Q: What does LDA give for a neutral S vacancy (V_S) (site 3 of 4) in MoS4Zr [P-3m1] (48-atom simulation cell, with respect to the elemental phases) (remark: doubtful: it includes the strain energy of another functional's geometry)?
A: The E_f is 3.94 eV.

Task: estimate the PET-OMat-S+D3(BJ) (machine-learned potential) result for a neutral Al vacancy (V_Al) (site 2 of 5) in Al5As2Ga3P6 [Pm] (32-atom simulation cell, with respect to the elemental phases).
Answer: E_f 4.99 eV